Calculated properties

Compound	Case	Theory	Spin population summed over all As atoms [electrons]	Spin population summed over all Ga atoms [electrons]	Spin population summed over all N atoms [electrons]
zinc-blende GaAs	Ga_As-N_As pair, charge -1, spin 1/2, about C1 symmetry	DD-PBE0 on HSE06 geometries	0.40	0.60	0.00